Computed values

Sc<sub>4</sub>PdAg<sub>3</sub> in P4/mmm | HSE12s | electronic density of states near the Fermi level (within about 0.4 eV) 0.610 states/eV per atom